DFT results

crystal; symmetry; case; theory; remark; result
Co3Al; P-6m2; (11-20) surface, 7.7 Å film; DFT-PBEsol; -; magnetic moment per atom 1.04 μ_B/atom
TiRu2IrCo4; No. 12; iron replacing cobalt (site 1 of 3), 1 of 16 replaced; MACE-MPA-0 (machine-learned potential); -; substitution energy E_sub 0.04 eV
α-germanium monoselenide; No. 62; silicon replacing germanium, 1 of 16 replaced; DFT (r2SCAN); doubtful: it includes the strain energy of another functional's geometry; substitution energy E_sub 0.48 eV
Ca3InO; Pm-3m; Hf substituting for Ca, 1 in 21; DFT (r2SCAN); -; DOS within ~0.4 eV of EF 0.451 states/eV per atom
VNi2Zn(110) surface; No. 123; 3.6 Å thick; DFT (LDA); doubtful: it includes the strain energy of another functional's geometry; γ_surf 2.54 J/m²
YCoSb2(101) surface; No. 129; 7.8 Å thick; DFT (LDA); -; "DOS within ~0.2 eV of EF 0.723 states/eV per atom; spin polarisation near the Fermi level -2.42 %; maximum atom-resolved spin moment 0.580 Bohr magnetons"
GaAl2P2Sb; No. 8; -; hybrid DFT (HSE06); -; calculated minimum vertical band gap 1.438 eV
TaW2CN2; No. 156; -; DFT (r2SCAN); -; DOS within ~0.4 eV of EF 0.296 states/eV per atom